First-principles data

uncovered (10-10) surface of hexagonal wurtzite-type ZnO, ordered monolayer of the carboxylic acid C7HF5O2 (R-COOH → RCOO* + H*, R = pentafluorophenyl, H* on a surface anion), grafting density 2.39 molecules/nm², 2 per simulation cell
functional: rev-vdW-DF2
mean number of bonds to the surface: 2 per molecule
mean bond length from the molecule's O to the surface's Zn: 2.02 Å

InAl3P4 (P-43m), Ce on Al's site, an ordered alloy, with the pure elements as reservoirs
functional: r²SCAN with HSE06 band edges
remark: not checked against measurements
formation energy with Fermi level in mid gap: 0.34 eV
most stable charge with Fermi level in mid gap: 0.00 e

amorphous In-Ga-Zn oxide (In:Ga:Zn = 3:2:1), O atom (bonded to 2 In and 2 Ga; 2.52 Å from the defect) at an O vacancy holding one H (charge +1; as H on metal; the missing O was bonded to 1 In, 1 Ga and 1 Zn; nearest metals Ga at 1.7 Å, In at 2.0 Å, Zn at 3.2 Å, Ga at 3.2 Å and In at 3.7 Å)
functional: DFT (r2SCAN)
remark: not checked against measurements; a learned potential made the glass; includes a lasting rearrangement of the glass; without the cell's charged background, about 0.2 eV higher per unit of positive charge; with the core hole its sign may differ
initial-state O 1s binding-energy shift (relative to its element's mean in the defect-free film): 0.20 eV
initial-state O 1s binding-energy shift (relative to the same atom without the defect): 0.23 eV

Si(OH)F2-GeH3 + H2O (aq), TS3 of Si-Ge cleavage, SiGe cluster model, 3 further explicit waters, in pure water, associative path; at this point: 2 H transfers
functional: B3LYP-D4/C-PCM
Si-Ge distance (bond to the leaving group): 4.196 Å
magnitude of the imaginary frequency: 642 cm-1

amorphous InGaZnO4 of low density (5.24 g/cm³), O atom (bonded to 2 Ga and 1 Zn; to 2 Ga and 2 Zn without the defect; 3.95 Å from the defect) at interstitial H (charge +1; as a hydroxyl; nearest metals Zn at 2.5 Å, Zn at 2.6 Å, Ga at 3.3 Å, Zn at 3.4 Å and In at 3.4 Å)
functional: DFT (r2SCAN)
remark: such values missed their lab check; a learned potential made the glass; includes a lasting rearrangement of the glass
quadrupole coupling C_Q of ¹⁷O: 4.35 MHz
field-gradient asymmetry η: 0.87

amorphous In-Ga-Zn oxide (In:Ga:Zn = 2:1:3), O atom (bonded to 4 Zn at 1.96 to 2.02 Å), defect-free, quenched sample 4
functional: r²SCAN with semicore states
remark: such values missed their lab check; a learned potential made the glass
quadrupole coupling C_Q of ¹⁷O: -2.57 MHz

SiCl3CH3 adsorbate on a Ni/Si-terminated NiSi(010) slab (bulk axes b < a < c)
functional: detailed balance with unit sticking on rev-vdW-DF2
remark: this method missed its lab check on binding energies
log10 of the desorption rate constant in s⁻¹ (200 °C): 12.1
log10 of the desorption rate constant in s⁻¹ (300 °C): 12.7
log10 of the desorption rate constant in s⁻¹ (400 °C): 13.1

amorphous In-Zn oxide (In:Zn = 1:5), O atom (bonded to 1 In and 4 Zn; 3.49 Å from the defect) at interstitial H (charge +1; as a hydroxyl; nearest metals Zn at 2.2 Å, Zn at 2.3 Å, Zn at 2.5 Å, Zn at 2.8 Å and Zn at 2.9 Å)
functional: DFT (r2SCAN)
remark: not checked against measurements; a learned potential made the glass; without the cell's charged background, about 0.2 eV higher per unit of positive charge; with the core hole its sign may differ
initial-state O 1s binding-energy shift (relative to its element's mean in the defect-free film): 0.73 eV
initial-state O 1s binding-energy shift (relative to the same atom without the defect): 0.41 eV

amorphous SiO2 with 4.1 F per nm², etch step (*O)SiF3 + F(g) → *O• + SiF4(g) (F• breaking the last Si-O back bond, from the Si side; once the site has reacted with 1 HF), at a site where one Si atom starts bonded to F at 1.56, F at 1.56, F at 1.57, O at 1.60 Å, 1.45 nm² cell
functional: HSE06-D3(BJ)//r²SCAN+rVV10 with a ωB97M-V cluster correction
remark: r2SCAN+rVV10 missed its lab check on barriers; one patch of a glass that a learned potential made; one site of one small amorphous model; semilocal DFT tends to lower or remove radicals' barriers; the surface is metastable, as it has a lower form
activation barrier (from the adsorbed state): 0.04 eV
transition-state energy (relative to the separated reactants): 0.03 eV
reverse barrier (from the adsorbed products): 0.85 eV
overall barrier (largest rise from any state to a later one, desorption included): 0.29 eV

H⁺ release from aqueous [LaF2(H2O)6]⁺ to form dissolved [LaF2(OH)(H2O)5]
functional: ωB97M-V/SMD//B3LYP-D4 with no outer waters and a literature proton hydration energy
remark: this method missed its lab check; the method's mean absolute error on like measurements is 4.1 log units
pKa at 25 °C: 15.8
standard Gibbs energy of reaction at 25 °C: 90.4 kJ/mol

substitutional Ir on one Al site 5.4 Å below the Al-terminated Al3Ti(110) surface
functional: rev-vdW-DF2
height of Ir above the clean surface's top atoms: -5.37 Å
displacement of Ir from the lattice site: 0.03 Å
distance from Ir to the nearest Al: 2.66 Å
distance from Ir to the nearest Ti: 2.78 Å
Bader charge of Ir: -3.05 e
largest displacement of a host atom: 0.10 Å

chlorine substituting for oxygen in amorphous indium gallium zinc oxide (In:Ga:Zn = 5:1:6), first shell of the O site before the defect is introduced: Ga at 1.82 Å, In at 2.13 and 2.19 Å
functional: HSE06 (relaxed in HSE06)
remark: a learned potential made the glass; not checked against measurements; one site in one model
Fermi level, counted upwards from the conduction band minimum, at which the ion takes two electrons and parts into a neutral O vacancy and a distant ion (charge +1): 0.66 eV

CaMgSi2O6 in the amorphous state, reaction Si-O + HF → Si-F + H-O of one molecule with one Si-O bond, one scissile bond (1.62 Å, chosen for a low TS), attacked Si center bound to 4 O, leaving-group O to 1 Si and 2 Mg at 110° and 120° to the scissile bond
functional: rev-vdW-DF2 on r²SCAN+rVV10 geometries
remark: barely checked against measurements; a learned potential made the glass; other bonds change too; probably about 0.2 eV too low, to judge by coupled cluster on molecules; the search is unsure in glasses with a metal; the highest of 2 saddles; includes the molecule's move from another atom, where it may react more easily; the attacked bond doesn't fully break
activation barrier (from the molecule's lowest state beside the bond): 0.10 eV

the reaction SiH4* → SiH3* + H* on Si-terminated Mo3Si(110) precovered with 17.7 F per nm², 1.35 nm² cell
functional: optB88-vdW//rev-vdW-DF2
remark: the same calculation in rev-vdW-DF2 missed its lab check on clean surfaces' barriers; the surface itself rearranges; it may split as it lands; the barrier may be too high, as the path starts above the reactants' lowest state; the layer rearranges into a higher form than its reference, and a lower one may exist
activation barrier from the adsorbed reactant: 2.27 eV

amorphous Ga2O3, Ga atom (with a share of the trapped electrons; neighbours O at 1.90, 1.94 and 1.96 Å; nearest metal Ga at 2.45 Å; 2.54 Å from the defect) at interstitial H (charge -1; as a hydroxyl; nearest metals Ga at 2.4 Å, Ga at 2.5 Å, Ga at 2.7 Å, Ga at 2.9 Å and Ga at 3.2 Å)
functional: r²SCAN ΔSCF
remark: not checked against measurements; a learned potential made the glass; metals trap two of the electrons; includes a lasting rearrangement of the glass; without the cell's charged background, about 0.2 eV higher per unit of positive charge
core-level Ga 2p binding-energy shift (relative to its element's mean in the defect-free film): -0.44 eV

gaseous MoH3, name: molybdenum trihydride
functional: binary-encounter-Bethe (BEB) theory on G0W0 levels//ωB97X-D3(BJ)
remark: not checked against measurements
total electron-impact ionization cross section at 70 eV: 7.73 Å²
total electron-impact ionization cross section at 100 eV: 7.31 Å²
total electron-impact ionization cross section at 200 eV: 5.62 Å²
total electron-impact ionization cross section at 500 eV: 3.24 Å²
total electron-impact ionization cross section at 1000 eV: 1.95 Å²